Simulation summary

When SnCd<sub>4</sub>S<sub>5</sub> in I4/mmm, #139 (at 1 GPa) is calculated with r2SCAN, the density of electronic states g(E) within roughly 0.2 eV on either side of the Fermi level is 0.084 states/eV per atom.

When Ag<sub>2</sub>Sb in Fm-3m, #225 (on the lattice of Rh2Sb) is calculated with HSEsol, the density of electronic states g(E) within roughly 0.2 eV on either side of the Fermi level is 0.250 states/eV per atom and the mean carrier speed at the Fermi energy is 13.67 10⁵ m/s.

When Co<sub>3</sub>Si in P6<sub>3</sub>/mmc, #194 is calculated with r2SCAN, the density of electronic states g(E) within roughly 0.2 eV on either side of the Fermi level is 0.906 states/eV per atom.

We ran optB88-vdW on GaAl<sub>4</sub>Pt in P4/mmm, #123 and found that its density of electronic states g(E) within roughly 0.2 eV on either side of the Fermi level is 0.265 states/eV per atom.

We ran r²SCAN+rVV10 on NiPdGe in P4/nmm, #129 (+1.5% biaxial strain in the (110) plane) and found that its density of electronic states g(E) within roughly 0.2 eV on either side of the Fermi level is 0.175 states/eV per atom.

When NbRh2Zn in P4/mmm (on the lattice of MoRh2Zn) is calculated with HISS, the density of electronic states g(E) within roughly 0.2 eV on either side of the Fermi level is 0.549 states/eV per atom and the mean carrier speed at the Fermi energy is 6.998 10⁵ m/s.

When Ga<sub>4</sub>N<sub>3</sub>As in Pmm2, #25 is calculated with HSE12s, the density of electronic states g(E) within roughly 0.2 eV on either side of the Fermi level is 0.040 states/eV per atom.

We ran r2SCAN on D022 InPd<sub>3</sub> (+2.25% uniaxial strain along [110], other dimensions held) and found that its density of electronic states g(E) within roughly 0.2 eV on either side of the Fermi level is 0.365 states/eV per atom, its mean carrier speed at the Fermi energy is 7.185 10⁵ m/s, its energy difference ΔE with respect to the unstrained lattice is 5.155 meV/atom and its σ<sub>uniaxial</sub> (tensile > 0) is 4.420 GPa.

When SnAu<sub>2</sub>Sb in R-3m, #166 is calculated with WC, the density of electronic states g(E) within roughly 0.2 eV on either side of the Fermi level is 0.415 states/eV per atom and the mean carrier speed at the Fermi energy is 10.13 10⁵ m/s.

When Pt3Al in P-6m2 is calculated with r2SCAN, the density of electronic states g(E) within roughly 0.2 eV on either side of the Fermi level is 0.431 states/eV per atom, the intraband plasma frequency ω<sub>p</sub> (isotropic average) is 6.537 eV, the ab-plane unscreened plasma frequency is 7.190 eV, the Drude plasma energy ħω_p along the c axis is 4.981 eV, the ρ<sub>0λ</sub> averaged over transport directions is 8.880 10⁻¹⁶ Ω m² and the ab-plane ρ × λ is 7.092 10⁻¹⁶ Ω m².

When Ga<sub>2</sub>Ir<sub>2</sub>Gd in I4/mmm, #139 (+2% uniaxial strain along [001], other dimensions held) is calculated with PBEsol, the density of electronic states g(E) within roughly 0.2 eV on either side of the Fermi level is 0.562 states/eV per atom, the spin polarization near the Fermi level is -11.48 %, the maximum local spin moment is 7.020 μB, the energy difference ΔE with respect to the unstrained lattice is 4.743 meV/atom and the σ<sub>uniaxial</sub> (tensile > 0) is 4.098 GPa.

We ran SG4 on Al<sub>2</sub>Cu<sub>2</sub>PdPtTi<sub>2</sub> in P-4m2, #115 and found that its density of electronic states g(E) within roughly 0.2 eV on either side of the Fermi level is 0.458 states/eV per atom.

We ran r2SCAN on Sc<sub>6</sub>Mg<sub>2</sub>N in Fm-3m, #225 (remark: doubtful: the average over energy may be far from the value at the Fermi level itself, and can even change the other way) and found that its density of electronic states g(E) within roughly 0.2 eV on either side of the Fermi level is 0.802 states/eV per atom.

We ran rMS-RPBEl on 1T-TiSe2 in P-3m1 (+3% shear strain between [1-100] and [0001]) and found that its density of electronic states g(E) within roughly 0.2 eV on either side of the Fermi level is 0.244 states/eV per atom and its mean carrier speed at the Fermi energy is 3.400 10⁵ m/s.

We ran PBEsol on FeRu<sub>3</sub>La<sub>2</sub> in R-3m, #166 and found that its density of electronic states g(E) within roughly 0.2 eV on either side of the Fermi level is 1.178 states/eV per atom, its spin polarization near the Fermi level is -25.02 %, its Voigt–Reuss–Hill shear modulus is 14.84 GPa, its modulus of elasticity (Hill average) is 43.04 GPa, its elastic modulus C<sub>11</sub> is 171.6 GPa and its elastic modulus C<sub>12</sub> is 150.9 GPa.

We ran PBEsol on B19 TiPt in Pmma and found that its density of electronic states g(E) within roughly 0.2 eV on either side of the Fermi level is 0.984 states/eV per atom and its mean carrier speed at the Fermi energy is 3.434 10⁵ m/s.

When ordered Ti<sub>0.2</sub>Hf<sub>0.8</sub> in R-3m, #166 is calculated with PBEsol, the density of electronic states g(E) within roughly 0.2 eV on either side of the Fermi level is 1.888 states/eV per atom, the spin polarization near the Fermi level is 5.32 %, the intraband plasma frequency ω<sub>p</sub> (isotropic average) is 4.467 eV, the ab-plane unscreened plasma frequency is 4.454 eV, the Drude plasma energy ħω_p along the c axis is 4.492 eV and the ρ<sub>0λ</sub> averaged over transport directions is 7.424 10⁻¹⁶ Ω m².

When GaPt<sub>2</sub>Sc in I4/mmm, #139 is calculated with PBEsol, the density of electronic states g(E) within roughly 0.2 eV on either side of the Fermi level is 0.299 states/eV per atom, the mean carrier speed at the Fermi energy is 3.216 10⁵ m/s, the Voigt–Reuss–Hill shear modulus is 44.90 GPa, the modulus of elasticity (Hill average) is 124.3 GPa, the elastic modulus C<sub>11</sub> is 202.4 GPa and the elastic modulus C<sub>12</sub> is 184.2 GPa.

We ran HSE06 on Ba<sub>2</sub>Zn<sub>2</sub>SiPb in P-6m2, #187 (+1.5% shear strain between [1-100] and [11-20]) and found that its density of electronic states g(E) within roughly 0.2 eV on either side of the Fermi level is 0.236 states/eV per atom, its energy difference ΔE with respect to the unstrained lattice is 0.694 meV/atom and its shear stress component is 0.453 GPa.

We ran SCAN+rVV10 on PdCoY<sub>2</sub>C in P4/mmm, #123 and found that its density of electronic states g(E) within roughly 0.2 eV on either side of the Fermi level is 0.440 states/eV per atom.

We ran MGGAC on FeB-type TiSi in Pnma (-0.5% biaxial strain in the (001) plane) and found that its density of electronic states g(E) within roughly 0.2 eV on either side of the Fermi level is 0.260 states/eV per atom.

We ran OFR2 on SnAl<sub>3</sub>Sr<sub>2</sub> in R-3m, #166 and found that its density of electronic states g(E) within roughly 0.2 eV on either side of the Fermi level is 0.433 states/eV per atom.

When SnZnCu<sub>2</sub>Se<sub>3</sub>Te in Cm, #8 (+2.4% biaxial strain in the (001) plane, other dimensions held) is calculated with r²SCAN+SOC, the density of electronic states g(E) within roughly 0.2 eV on either side of the Fermi level is 0.054 states/eV per atom.

When ordered ZrAuGa<sub>0.5</sub>Al<sub>0.5</sub> in P-6m2, #187 is calculated with LDA, the density of electronic states g(E) within roughly 0.2 eV on either side of the Fermi level is 0.822 states/eV per atom.

When RuPdSi2 in Fm-3m is calculated with SCAN, the density of electronic states g(E) within roughly 0.2 eV on either side of the Fermi level is 0.831 states/eV per atom and the mean carrier speed at the Fermi energy is 4.107 10⁵ m/s.

We ran PBEsol on GaBa<sub>2</sub>Si<sub>3</sub> in Pmm2, #25 and found that its density of electronic states g(E) within roughly 0.2 eV on either side of the Fermi level is 0.444 states/eV per atom, its intraband plasma frequency ω<sub>p</sub> (isotropic average) is 3.614 eV and its ρ<sub>0λ</sub> averaged over transport directions is 20.59 10⁻¹⁶ Ω m².

When InNi<sub>6</sub>V in P4/mmm, #123 is calculated with SCAN, the density of electronic states g(E) within roughly 0.2 eV on either side of the Fermi level is 0.346 states/eV per atom.

We ran optB86b-vdW on Li2TiCrS4 in P2/m (remark: doubtful) and found that its density of electronic states g(E) within roughly 0.2 eV on either side of the Fermi level is 0.480 states/eV per atom, its spin polarization near the Fermi level is -48.81 % and its maximum local spin moment is 2.747 μB.

When Rh<sub>4</sub>VTa<sub>3</sub> in I4/mmm, #139 is calculated with LDA, the density of electronic states g(E) within roughly 0.2 eV on either side of the Fermi level is 0.853 states/eV per atom.

We ran SCAN on NbCo4Al5 in P4/mmm and found that its density of electronic states g(E) within roughly 0.2 eV on either side of the Fermi level is 0.473 states/eV per atom.

We ran MS2 on GaCuNb<sub>4</sub> in I422, #97 and found that its density of electronic states g(E) within roughly 0.2 eV on either side of the Fermi level is 0.797 states/eV per atom.

When Nb<sub>4</sub>N<sub>5</sub> in I4/m, #87 (-0.8% biaxial strain in the (001) plane) is calculated with TASK, the density of electronic states g(E) within roughly 0.2 eV on either side of the Fermi level is 0.178 states/eV per atom.